Computed values

DFT-r2SCAN gives Sc3AsTe3 (I4132) (elements: metals) a formation energy E_f of the most favorable swap defect between two different elements of 1.01 eV.

DFT-r2SCAN gives TiMgN2 (Pnma) (elements: metals) a formation energy E_f of the most favorable swap defect between two different elements of 0.42 eV.

DFT-r2SCAN predicts that normal spinel Mg2TiO4 (Fd-3m) has a formation energy E_f of the most favorable swap defect between two different elements of 1.85 eV.

DFT-r2SCAN predicts that NiCr2 (P42/mnm) has a formation energy E_f of the most favorable swap defect between two different elements of 0.21 eV.

DFT-r2SCAN predicts that Pt3MgCa2 (R-3m) has a formation energy E_f of the most favorable swap defect between two different elements of 1.02 eV.

DFT-r2SCAN gives InDy2Te (Cmcm) a formation energy E_f of the most favorable swap defect between two different elements of 0.98 eV.

DFT-r2SCAN gives Mn6LuGe6 (P6/mmm) a formation energy E_f of the most favorable swap defect between two different elements of 2.41 eV.

DFT-r2SCAN predicts that Al3Fe2 (I4/mmm) has a formation energy E_f of the most favorable swap defect between two different elements of 0.31 eV.

r2SCAN+rVV10 predicts that HfLi4Te4 (I-42m) (elements: metals) (remark: another defect is cheaper) has a formation energy E_f of the most favorable swap defect between two different elements of 1.98 eV.

DFT-r2SCAN predicts that NiFe5 (Cmmm) has a formation energy E_f of the most favorable swap defect between two different elements of 0.02 eV.

r2SCAN+rVV10 gives MgAg2SiS4 (Pc) (elements: metals) a formation energy E_f of the most favorable swap defect between two different elements of 0.33 eV.

DFT-r2SCAN gives CuSc2Sb4 (P-4m2) (remark: another defect is cheaper) a formation energy E_f of the most favorable swap defect between two different elements of 1.51 eV.

DFT-r2SCAN predicts that CoFe6Si (R-3m) (elements: metals) has a formation energy E_f of the most favorable swap defect between two different elements of 0.01 eV.

DFT-r2SCAN predicts that MnRuAs4 (P2/m) has a formation energy E_f of the most favorable swap defect between two different elements of -0.35 eV.

r2SCAN+rVV10 predicts that Th3AsSe2 (C2/c) has a formation energy E_f of the most favorable swap defect between two different elements of 6.90 eV.

DFT-r2SCAN predicts that InCdAgS3 (I-42d) (elements: metals) has a formation energy E_f of the most favorable swap defect between two different elements of 0.27 eV.